DFT results

PET-OMAD-S (machine-learned potential) run on trigonal Ca₆Bi₃Br₂Cl (space group P31m) finished: C44 = 2.93 GPa, ν_VRH = 0.382, polycrystalline longitudinal sound velocity = 2.914 km/s, polycrystalline shear wave velocity = 1.276 km/s, Debye temperature from elastic constants = 130.7 K
PET-OMAD-S (machine-learned potential) run on rhombohedral PtAgRu₃ (space group R3m) finished: C44 = 77.66 GPa, ν_VRH = 0.310, polycrystalline longitudinal sound velocity = 5.189 km/s, polycrystalline shear wave velocity = 2.721 km/s, Debye temperature from elastic constants = 373.2 K
PET-OMat-S (machine-learned potential) run on trigonal InGaSb₂ (space group P3m1) finished: C44 = 17.82 GPa, ν_VRH = 0.273, empirical Vickers hardness estimate = 3.162 GPa, polycrystalline longitudinal sound velocity = 3.548 km/s, polycrystalline shear wave velocity = 1.983 km/s, Debye temperature from elastic constants = 204.1 K
DFT (PBE) run on cubic Sc₆Cr₂CN (space group Fm-3m) finished: C44 = 57.30 GPa, largest atomic spin magnetic moment = 3.894 μ_B